Computed values

HSEsol gives LiNbIrAl [No. 111] (+0.8% isotropic strain within the (100) plane) a volume of 14.5 Å³/atom.
MACE-MPA-0 (machine-learned potential) predicts that Lu₂ScAlO₆ [No. 12] (uniaxial strain ε = +1.5% along [010]) has a volume of 11.4 Å³/atom.
PET-OMat-S (machine-learned potential) gives RuNiCu₉Al [No. 156] (remark: without LO-TO splitting) a highest-frequency Γ mode without LO–TO splitting of 291 cm⁻¹.
DFT-PBEsol predicts that Mn2Fe3Co5 [P4/mmm] (at 3 GPa) has a DOS within ~0.2 eV of EF of 1.369 states/eV per atom, a spin polarization P close to the Fermi level of 27.67 % and a largest on-site spin moment of 2.033 Bohr magnetons.
DFT (LDA) gives Mo2Mn [I4/mmm] (remark: not the ground state) a DOS within ~0.2 eV of EF of 1.278 states/eV per atom, a Fermi velocity averaged over the Fermi surface of 3.756 10⁵ m/s, a spin polarization P close to the Fermi level of 20.22 % and a largest on-site spin moment of 0.440 Bohr magnetons.
SOGGA predicts that a sheet of GeSeTe (-1% biaxial strain in its plane) has a minimum optical phonon frequency ω_min at the Γ point (imaginary modes negative) of 70.50 cm⁻¹.
r²SCAN+rVV10+SOC gives SrPdSb3 [I4mm] a formation energy from the elements of -0.55 eV per atom.
TASK predicts that ScCuPb [No. 189] (-0.8% isotropic strain within the (101̄0) plane) has a DOS within ~0.2 eV of EF of 0.159 states/eV per atom.